r2SCAN ΔSCF predicts that an In atom (neighbours O at 2.14, 2.16, 2.20, 2.25 and 2.45 Å; H at 1.80 Å; nearest metal Ga at 3.10 Å; 1.8 Å from the defect) at an O vacancy holding one H (charge -1; as H on metal; the missing O was bonded to 2 In and 1 Zn; nearest metals In at 2.0 Å, In at 2.1 Å, Zn at 2.7 Å, Zn at 3.5 Å and In at 3.6 Å) in InGaZnO₄ (amorphous, low density, 5.53 g/cm³) (remark: not checked against measurements; a learned potential made the glass; it may ionize in a larger cell; metals trap two of the electrons, and in HSE06 such forms are almost never as stable as charge +1; without the cell's charged background, about 0.2 eV higher per unit of positive charge) has an In 3d BE shift vs. mean In BE of the defect-free film of 0.10 eV.